DFT results

## Sc₅Se₆S₂ (P2₁, monoclinic)
r2SCAN+rVV10 results
shear modulus: 26 GPa
Young's modulus: 67 GPa

## KZr5O2N4 (R-3m)
r²SCAN results
shear modulus: 114 GPa
Young's modulus: 283 GPa

## BaAu2GeSe4 (I222)
r2SCAN+rVV10 results
shear modulus: 10 GPa
Young's modulus: 28 GPa

## NiIr₄ (I4/m, tetragonal)
r²SCAN results
shear modulus: 186 GPa
Young's modulus: 472 GPa

## Cu₃ScO₆ (C2/m, monoclinic)
r2SCAN+U+rVV10 results
shear modulus: 45 GPa
Young's modulus: 117 GPa

## AgBiI4 (P2/c)
r2SCAN+D4 results
shear modulus: 7 GPa
Young's modulus: 18 GPa

## Y₂O₃ (P4₂/nmc, tetragonal)
r²SCAN results
shear modulus: 53 GPa
Young's modulus: 139 GPa
experimental value: Y2O3 (Ia-3): shear modulus = 67 GPa, Young's modulus = 173 GPa (polycrystal, 293 K)

## Ca7AgCu6O12Cl4 (Amm2)
r2SCAN+rVV10 results
shear modulus: 52 GPa
Young's modulus: 130 GPa

## Zn₂OH(OH) (Cmc2₁, orthorhombic)
r²SCAN results
shear modulus: 15 GPa
Young's modulus: 40 GPa

## KNi₄Sc₁₆Ge₄Te₁₆ (P2/m, monoclinic)
r2SCAN+rVV10 results
shear modulus: 25 GPa
Young's modulus: 63 GPa

## NiHg₃ (Fmmm, orthorhombic)
r²SCAN results
shear modulus: 33 GPa
Young's modulus: 86 GPa

## Li₄Ge (I4/m, tetragonal)
r2SCAN+rVV10 results
shear modulus: 17 GPa
Young's modulus: 43 GPa

## CaRh₃As₂ (C2/m, monoclinic)
r²SCAN results
shear modulus: 64 GPa
Young's modulus: 168 GPa

## UCo2Ni3 (R3m)
r²SCAN results
shear modulus: 84 GPa
Young's modulus: 217 GPa

## Mg₁₂Ni₅Ti₂O₂₁ (C2, monoclinic)
r²SCAN results
shear modulus: 114 GPa
Young's modulus: 278 GPa

## AgNpO₄ (Cmmm, orthorhombic)
r²SCAN results
shear modulus: 23 GPa
Young's modulus: 62 GPa

## HfTiCN (R3m)
r²SCAN results
shear modulus: 195 GPa
Young's modulus: 470 GPa

## Ni₆IrZn₃Ga₂ (Pmmm, orthorhombic)
r²SCAN results
shear modulus: 72 GPa
Young's modulus: 192 GPa

## Sr₃ONF (Imm2, orthorhombic)
r²SCAN results
shear modulus: 47 GPa
Young's modulus: 117 GPa

## HfTi₂Ru₂Ir (P-3m1, trigonal)
r²SCAN results
shear modulus: 89 GPa
Young's modulus: 236 GPa

## SrPd (Fm-3m, cubic)
r2SCAN+rVV10 results
shear modulus: 15 GPa
Young's modulus: 40 GPa

## ScInAl₂O₆ (P-3m1, trigonal)
r²SCAN results
shear modulus: 101 GPa
Young's modulus: 262 GPa

## Sc₃Mg₁₂Si (P2₁/m, monoclinic)
r²SCAN results
shear modulus: 23 GPa
Young's modulus: 58 GPa

## AcCuTeS (P2₁/c, monoclinic)
r2SCAN+rVV10 results
shear modulus: 35 GPa
Young's modulus: 89 GPa